First-principles data

crystal, space group, functional, result
FePt4, C2, r2SCAN, elastic modulus c46 13.2 GPa
TaMoB3, Cmcm, r2SCAN, elastic modulus c44 231 GPa; elastic modulus c55 257 GPa; elastic modulus c66 234 GPa
C20H12CuN2O4, C2/c, r2SCAN+rVV10, elastic modulus c46 -0.3 GPa
Sr2Fe(PO4)3, C2/c, r2SCAN+U, elastic modulus c46 7.2 GPa
Y6IrTe5, C2/m, r2SCAN+rVV10, elastic modulus c11 97.0 GPa; elastic modulus c12 29.7 GPa; elastic modulus c13 38.0 GPa; elastic modulus c22 97.2 GPa; elastic modulus c23 36.2 GPa; elastic modulus c33 90.9 GPa
Rh6In2N, Fm-3m, r2SCAN, elastic modulus c11 304 GPa; elastic modulus c12 181 GPa; elastic modulus c44 110 GPa
Sc4SeS4, C2/m, r2SCAN, elastic modulus c11 117 GPa; elastic modulus c12 49.1 GPa; elastic modulus c13 40.8 GPa; elastic modulus c22 152 GPa; elastic modulus c23 31.2 GPa; elastic modulus c33 154 GPa
Sc2Hf2N3, C2/m, r2SCAN, elastic modulus c44 141 GPa; elastic modulus c55 116 GPa; elastic modulus c66 104 GPa; elastic modulus c15 49.8 GPa; elastic modulus c25 -6.8 GPa; elastic modulus c35 8.5 GPa
Ti3ZnCN, P-3m1, r2SCAN, elastic modulus c11 361 GPa; elastic modulus c12 84.1 GPa; elastic modulus c13 81.9 GPa; elastic modulus c33 274 GPa; elastic modulus c44 96.7 GPa; elastic modulus c14 -1.4 GPa
CuAu5, P4/mmm, r2SCAN, elastic modulus c11 174 GPa; elastic modulus c12 143 GPa; elastic modulus c13 150 GPa; elastic modulus c33 162 GPa; elastic modulus c44 34.7 GPa; elastic modulus c66 23.8 GPa
Mn3Au4, I4/mmm, r2SCAN, elastic modulus c11 126 GPa; elastic modulus c12 114 GPa; elastic modulus c13 106 GPa; elastic modulus c33 187 GPa; elastic modulus c44 59.7 GPa; elastic modulus c66 88.0 GPa
Sr3Mn2ScO9, P-3m1, r2SCAN+U, elastic modulus c11 305 GPa; elastic modulus c12 97.8 GPa; elastic modulus c13 102 GPa; elastic modulus c33 289 GPa; elastic modulus c44 112 GPa; elastic modulus c14 -10.0 GPa
ScTa5C5, C2/m, r2SCAN, elastic modulus c46 -3.7 GPa
Sr3TaO6, P21/c, r2SCAN, elastic modulus c44 51.0 GPa; elastic modulus c55 41.9 GPa; elastic modulus c66 48.5 GPa; elastic modulus c15 6.9 GPa; elastic modulus c25 -16.1 GPa; elastic modulus c35 13.8 GPa
Mg2FeMoO6, P1, r2SCAN+U, elastic modulus c45 -6.7 GPa; elastic modulus c46 -8.8 GPa; elastic modulus c56 14.3 GPa
MgRh3, Imm2, r2SCAN, elastic modulus c11 359 GPa; elastic modulus c12 103 GPa; elastic modulus c13 135 GPa; elastic modulus c22 384 GPa; elastic modulus c23 138 GPa; elastic modulus c33 336 GPa
Sc2Ru3Ga, R-3m, r2SCAN, elastic modulus c11 264 GPa; elastic modulus c12 144 GPa; elastic modulus c13 109 GPa; elastic modulus c33 250 GPa; elastic modulus c44 44.3 GPa; elastic modulus c14 18.2 GPa
Ba2Zn2Ge, C2/m, r2SCAN, elastic modulus c44 21.0 GPa; elastic modulus c55 16.5 GPa; elastic modulus c66 15.4 GPa; elastic modulus c15 -3.3 GPa; elastic modulus c25 2.8 GPa; elastic modulus c35 -5.2 GPa
ordered ScMg1.5Zn0.5Au, P-4m2, r2SCAN, elastic modulus c11 149 GPa; elastic modulus c12 26.0 GPa; elastic modulus c13 69.1 GPa; elastic modulus c33 98.1 GPa; elastic modulus c44 65.2 GPa; elastic modulus c66 20.1 GPa
YCoIrB2, I-4m2, r2SCAN, elastic modulus c11 335 GPa; elastic modulus c12 119 GPa; elastic modulus c13 65.9 GPa; elastic modulus c33 187 GPa; elastic modulus c44 92.3 GPa; elastic modulus c66 168 GPa
Hf2ZrN, Cmmm, r2SCAN, elastic modulus c44 37.0 GPa; elastic modulus c55 92.6 GPa; elastic modulus c66 109 GPa
silver(II) hexafluoroantimonate (AgSb2F12), P-1, r2SCAN+rVV10, elastic modulus c11 33.2 GPa; elastic modulus c12 12.0 GPa; elastic modulus c13 16.7 GPa; elastic modulus c22 53.2 GPa; elastic modulus c23 18.2 GPa; elastic modulus c33 43.3 GPa
CoV5O12, P1, r2SCAN+U, elastic modulus c45 -3.5 GPa; elastic modulus c46 -4.8 GPa; elastic modulus c56 -0.6 GPa
Mg2FeWO6, P21/c, r2SCAN+U, elastic modulus c11 256 GPa; elastic modulus c12 123 GPa; elastic modulus c13 93.6 GPa; elastic modulus c22 330 GPa; elastic modulus c23 104 GPa; elastic modulus c33 167 GPa